Simulation summary

We ran LAK on r2SCAN geometries on an In atom (bonded to 6 O; 3.63 Å from the defect) at an O vacancy holding two H (charge +2; as one H on metal and a hydroxyl; the missing O was bonded to 2 In and 1 Ga; nearest metals Ga at 1.9 Å, In at 2.0 Å, In at 2.3 Å, Ga at 3.3 Å and Zn at 3.6 Å) in InGaZnO4 (amorphous, quench rate = 3 K/ps) (remark: such values missed their lab check, which had only other elements; a learned potential made the glass) and found that its quadrupole coupling C_Q of ¹¹⁵In is 197 MHz.